Y3GaO6 [Cmc21] (+1% biaxial strain in the (001) plane) was studied in PBEsol, where its average electron effective mass equals 0.45 mₑ.